Simulation summary

[PBEsol ΔSCF on HSE06 geometries] SiO2/4H-SiC stack with (0001) and (000-1) interfaces (model 3), Si atom (bonded to 4 C at 1.87 to 1.90 Å; 5.8 Å from the defect's centre; 6.4 Å into the 4H-SiC from the interface at the C face (000-1) of 4H-SiC) at interstitial H (charge +1; 4.5 Å into the 4H-SiC from the interface at the Si face (0001) of 4H-SiC) in a stack (remark: atoms' shifts narrowly missed their lab check; one small model of the interface; the frozen core made Si's shifts 12% too large in test molecules): core-level Si 2p binding-energy shift (relative to the same atom without the defect) = 0.25 eV, initial-state part of the Si 2p shift (relative to the same atom without the defect) = 0.26 eV, final-state (screening) part of the Si 2p shift (relative to the same atom without the defect) = -0.01 eV
[ωB97M-V/SMD//B3LYP-D4] TS2 of Si–Si bond oxidation by HO2⁻(aq), Si(SiH3)(OH)2–SiH3 silicon model cluster, 2 further explicit waters, etchant at 1 mol/L, multistep oxidation; at this point: Si-O forms, Si-Si breaks, O-O breaks and H transfer: Si-Si Wiberg bond order (bond to the leaving group) = 0.64, intrinsic atomic orbital charge on the central Si = 1.27 e, intrinsic atomic orbital charge on the leaving Si = 0.20 e
[r2SCAN+rVV10] otherwise clean InN(10-10) surface, reaction GaCl2* → GaCl* + Cl* (decomposition of an adsorbed fragment; the group's Cl moves to a surface In atom that is three or more bonds from its site, and its Ga atom bonds to a surface N atom that is two bonds from its site) at two bonded surface atoms (In-H and N-GaCl2), 1.61 nm² surface cell (remark: the surface rearranged as it relaxed): zero-point correction to the activation barrier (from the start of the path) = -0.02 eV
[rev-vdW-DF2] hydroxylated hexagonal La2O3(0001) surface with 10.0 OH/nm², band of the La-O stretch of O bonded to Hf and three La (mixed with the La-O stretch of OH bonded to three La; the lower in wavenumber of 2 such; one mode per cell) at the reacting site after the step O-H* + O-HfCl3* → (O)2HfCl2* + HCl (earlier: HfCl4 binds at O-H and loses Cl as HCl), cell area 1.2 nm² (remark: not checked against measurements; one of several forms of this termination; the product may have lower forms; less sure, as it couples to atoms that were held): infrared intensity (per cell, field normal to the surface) = 0.7 km/mol
[r2SCAN] Mn diffusion along the Σ11 (113)[1-10] symmetric tilt grain boundary in fcc Ir (remark: this method missed its lab check): segregation energy from its most stable site in bulk Ir (negative if bound) = -0.11 eV
[PBEsol on HSE06 geometries] monoclinic O2Zr (No. 14), Ga_Zr–V_O complex, -2 charge state, spin-1/2, at the O site with 3 Zr neighbors at an average distance of 2.09 Å, near-C1 symmetry: net spin on all the Ga atoms = 0.06 electrons, net spin on all the O atoms = 0.30 electrons, net spin on all the Zr atoms = 0.64 electrons
[r2SCAN-D4//ωB97X-D3(BJ)] the gas-phase ligand exchange TaH(CH3)2Cl2 + BH3 → TaH2(CH3)Cl2 + BH2CH3 (remark: not checked against measurements): reaction enthalpy at 298 K = -7.8 kJ/mol
[r2SCAN on r2SCAN+rVV10 geometries] Ru(0001) with one fcc-bound H atom per top-layer Ru atom, C atom (in a molecule with no bond to the surface; bonded to 3 H and Si; one of 3 alike) of intact adsorbed SiMe3(NEt2), surface coverage 0.99 nm⁻² (remark: at best metastable, as a reacted form is lower; the hole is probably overscreened in this small cell; a charge-transfer final state, so the main line may lie higher): Bader charge of C (with the core hole, counting its charge) = -1.42 e, adsorbate's gain of Bader electrons with the core hole (which overstates the charge transfer) = 0.47
[r2SCAN with semicore states] indium gallium oxide (amorphous, 2 In per 1 Ga), O atom (bonded to 3 In and 1 Ga at 1.88 to 2.42 Å), defect-free quenched configuration #6 (remark: such values missed their lab check; a learned potential made the glass): quadrupole coupling C_Q of ¹⁷O = 2.36 MHz
[r2SCAN] CMo (No. 187), point defect Ni_C, Δμi ≤ 0 and vacancy E_f ≥ 0 as the only bounds on the rich limits, no limits from other compounds (remark: not checked against measurements): solution energy (Mo-rich, Ni from bulk Ni) = 4.39 eV, solution energy (C-rich, Ni from bulk Ni) = 4.82 eV
[rev-vdW-DF2] Si(100)-(2×1), with one NH2 and one H on each dimer, and every NH2 on the same side of the row, band of the antisymmetric N-H stretch of NH2 bonded to Hf and Si (one mode per cell) at the reacting site after the step N-H* + Hf(NEtMe)4 → N-Hf(NEtMe)3* + HNEtMe, 1.2 nm² cell (remark: not checked against measurements; the product may have lower forms): infrared intensity (per cell, field normal to the surface) = 0.1 km/mol
[r2SCAN+rVV10] Si0.5Ge0.5(100)-(2×1):H (one H per dimer atom), etch step (*Ge)2(*SiH)Ge• + CCl4(g) → (*Ge)2(*SiH)GeCl + CCl3(g) (the dangling bond taking Cl from CCl4), 1.22 nm² surface cell (remark: one random arrangement of the alloy): Ge-Cl distance at the transition state (a bond that the reaction forms) = 2.74 Å, Cl-C distance at the transition state (a bond that the reaction breaks) = 1.91 Å
[HSE06 on r2SCAN geometries] rutile GeO2 (P42/mnm) with Mo/(Mo+Ge) = 4.17% (1.5×10²¹ cm⁻³), neutral dopants in a periodic supercell, undoped r2SCAN lattice parameters, without SOC (remark: not checked against measurements): calculated band gap of the undoped host = 3.720 eV
[r2SCAN+rVV10] (01-12) FeF3 at the fivefold site, reaction Fe* + 3 F* + 2 Sn(acac)2(g) → Fe vacancy + FeF(acac)2(g) + 2 SnF(acac)(g) at a top Fe atom (originally bonded to 5 F), 1.33 nm² surface cell (remark: this method missed its lab check on which materials etch): overall reaction energy per atom removed = 3.22 eV
[r2SCAN+rVV10] Ge(110) surface with each topmost Ge atom bonded to one H atom, etch step H(g) → H (on the site's own Ge), with the surface's Ge-Ge parted (the first reaction of H• near the Ge-Ge chain bond of (*Ge)(*GeH)2GeH), 1.36 nm² surface cell: zero-point correction to the reaction energy (from the separated reactants to the product) = 0.19 eV
[r2SCAN on HSE06 geometries] monoclinic HfO2, C_O–Nb_Hf complex, charge 0, spin 1/2, on the O site with 4 Hf at a mean 2.20 Å, about C1 symmetry, nucleus: O with 3 Hf at 2.12 to 2.26 Å and 1 Nb at 2.30 Å, 2.61 Å from the atom with the most spin (remark: this charge is never the stable one; in a test radical the isotropic part was over 25% off the all-electron value): isotropic ¹⁷O hyperfine coupling a = -17.6 MHz, axial ¹⁷O hyperfine coupling b (A∥ = a + 2b) = -5.17 MHz
[rev-vdW-DF2] amorphous SiO2 surface with 4.1 OH groups per nm², band of the Si-O stretch of OH bonded to Si (mixed with the bend of OH bonded to Si; motion of the slab's own bonds; the lower in wavenumber of 2 such; one mode per cell) at the reacting site after the step O-H* + O-Ru(EtCp)* → (O)2Ru* + EtCpH (earlier: Ru(EtCp)(dmpd) binds at O-H and loses dmpd as Hdmpd; dmpd = 2,4-dimethylpentadienyl), cell area 1.5 nm² (remark: not checked against measurements; one small patch, and a learned potential made the glass; the product may have lower forms): infrared intensity (per cell, field normal to the surface) = 54 km/mol
[r2SCAN+rVV10] RuAl(110)/Pca2_1-Hf0.5Zr0.5O2(001)/RuAl(110) heterostructure under short-circuit boundary conditions, 8 cation planes thick, ordered alloy, CsCl-type RuAl strained to fit the film, abrupt single-domain model, polarization counted from cubic fluorite, with 1/2 O removed and 1/2 N added for each outermost cation at its top interface, polarized toward the top interface (remark: not checked against measurements; includes any change in the interface's reconstruction): energy change from the stoichiometric interface (relative to O2 and N2 at 0 K, uncorrected) = 2.48 eV per O replaced
[r2SCAN molecular dynamics] reconstructed OH-terminated amorphous Al2O3 surface with 7.2 HF/nm² added, recoil ejection of AlF2 from the surface, E_recoil = 11.28 eV applied to AlF2 as a whole along the outward surface normal, 1 Al-O and 2 Al-F surface bonds, Al 1.99 Å below the topmost atom, 1.11 nm² cell, 0 K, single trajectory, desorbing fragment = kicked atoms and any ligands dragged along, minus those lost (remark: may be off, as the trajectory didn't conserve energy well; a learned potential made the glass): rise of the departing fragment (at 10.3 fs) = 0.58 Å, rise of the departing fragment (at 19.3 fs) = 1.03 Å, rise of the departing fragment (at 31.3 fs) = 1.53 Å, rise of the departing fragment (at 46.3 fs) = 2.04 Å, rise of the departing fragment (at 62.8 fs) = 2.50 Å, rise of the departing fragment (at 82.3 fs) = 3.01 Å
[rev-vdW-DF2] CF2 on clean Au(111), coverage 0.86 × 10¹⁴ cm⁻², molecular state (remark: the real surface's reconstruction is left out): shortest bond from adsorbate C to surface Au = 2.15 Å
[PBE0-D3(BJ)/SMD//B3LYP-D4] aqueous cleavage of the Si-Si bond of Si(OSiH3)(SiH3)(OH)-SiH3 (a cluster model of silicon with oxygen) by F⁻, associative pathway, 3 additional explicit waters, etchant concentration 1 mol/L (remark: this method missed its lab check; the change with temperature is unreliable): log10 of the Eyring rate per bond in s⁻¹ (80 °C, 1 mol/L of etchant) = 4.0
[optB88-vdW on rev-vdW-DF2 geometries] unmodified platinum (111), ordered monolayer of the carboxylic acid C12H22O2 (R-COOH → RCOO* + ½ H2, R = undec-10-enyl), 4.28 molecules/nm², 2 per cell (remark: this kind of calculation missed its lab check; such changes were mostly too negative; noisy by about 0.05 eV): change in work function on coating = -1.65 eV
[LAK on r2SCAN geometries] a-InGaZnO (In:Ga:Zn = 3:2:1), O atom (bonded to 1 In and 2 Ga; 2.90 Å from the defect) at interstitial H (charge -1; as H on metal; nearest metals In at 1.8 Å, Zn at 2.1 Å, Ga at 2.7 Å, Zn at 3.1 Å and Ga at 3.5 Å) (remark: such values missed their lab check; a learned potential made the glass; usually not the lowest form at this charge): quadrupole coupling C_Q of ¹⁷O = 4.50 MHz
[r2SCAN+rVV10] Y,Nb-codoped polar orthorhombic HfO2 (Pca2₁) with 6.25% Y and 6.25% Nb on the cation sites, Hf28Y2Nb2O64 SQS supercell, one configuration, matched to the polar phase's (001) plane at 0% biaxial strain, own lowest-energy orientation (remark: not checked against measurements): calculated band gap (counting any defect levels) = 3.5 eV
[r2SCAN] 4H-CSi, pair made of F replacing C and vanadium replacing Si, ground-state structure at each charge state q (remark: not checked against measurements): lowest principal value of the elastic dipole (positive if it expands the crystal) (charge +2, Fermi level at the valence band top) = 4.5 eV, middle principal value of the elastic dipole (positive if it expands the crystal) (charge +2, Fermi level at the valence band top) = 15.1 eV, highest principal value of the elastic dipole (positive if it expands the crystal) (charge +2, Fermi level at the valence band top) = 15.4 eV
[HSE06] interstitial Si near the interface of SiO2 on Si(001) (model 3), 5.4 Å into Si, measured from interface 1, 4 Si bonds (q = +2), 4 Si bonds (q = -1) (remark: one site in one model; shallow levels aren't counted; the defect moves or rebonds away from this site; its depth differs with its charge): stable charge with the Fermi level at the VBM of Si = 2 e, stable charge with the Fermi level at the CBM of Si = 0.00 e
[r2SCAN] interfacial Ag in the Mo(110)/Ta-TaN(0001) coincidence interface (Ta-terminated TaN, WC structure type), solute replacing the most open Mo atom, one per 1.05 nm², 15:14 surface-cell coincidence, 0.4° rotation, strain on TaN 1.4% and -0.7% (remark: not checked against measurements; an idealized interface, with no sites tried inside the TaN): segregation energy from a substitutional site in bulk Mo (negative if bound) = -0.28 eV
[r2SCAN+rVV10] HfS2 (No. 164), 1T polytype, shear on the (0001) plane along [1-100], all other stress components relaxed (remark: the indices depend on the axes' setting, which may be turned 180° about c from the usual one): stiffness of the softest long-wavelength acoustic wave (at 7% shear strain) = 2.0 GPa
[r2SCAN] NTa (No. 189), Al dissolved, Δμi ≤ 0 and vacancy E_f ≥ 0 as the only bounds on the rich limits, no limits from other compounds (remark: this method missed its lab check; may not be converged with the cell's size; this route is in doubt): equilibrium activation energy of diffusion by Ta vacancies, from its most stable site (Ta-rich) = 6.83 eV, equilibrium activation energy of diffusion by Ta vacancies, from its most stable site (N-rich) = 4.13 eV
[CCSD(T)//ωB97X-D3(BJ)] gaseous SbCl3(NHMe2), name: trichloro(dimethylamine)antimony (remark: not checked against measurements): vertical ionization energy = 9.28 eV, adiabatic ionization energy (the cation is in loosely held pieces) = 8.23 eV, vertical electron affinity = 0.06 eV, adiabatic electron affinity = 1.49 eV, anion vertical detachment energy = 3.37 eV
[RPBE//rev-vdW-DF2] CH2NC adsorbed on Al/Cu-terminated η2-CuAl(001) (axes b < c < a) (remark: the same calculation in rev-vdW-DF2 missed its lab check): formation energy (against CH4(g), NH3(g) and H2(g)) = 4.14 eV
[r2SCAN+rVV10//rev-vdW-DF2] reaction Rh(CH2CHCHCH2)(Cp)* → Rh(CH2CHCCH2)(Cp)* + H* on Rh(111) precovered with 1.9 (Cp) per nm², surface cell area 1.57 nm² (remark: the same calculation in rev-vdW-DF2 missed its lab check on clean surfaces' barriers; an adsorbate's ring lies on the surface, and has nearly left its metal; an adsorbed state may be short-lived; DFT didn't follow the whole path; the slab's lower magnetic state isn't used): activation barrier from the adsorbed reactant = 0.59 eV